Calculated properties

Compound  Symmetry  Case  Theory  Remark  Enthalpy of formation [eV atom⁻¹]
ZrRu$_2$Si$_2$  No. 139  -  MACE-MPA-0 (machine-learned potential)  -  -0.8
Sb2SSeTe  C2/m, #12  sheet, 1 layer  r2SCAN+D3(BJ)  -  -0.2
ordered Mg$_{0.2}$Hg$_{0.8}$O  No. 87  -  DFT-r2SCAN  -  -0.8
MoIr  No. 51  -  LAK  doubtful: it includes the strain energy of another functional's geometry  -0.3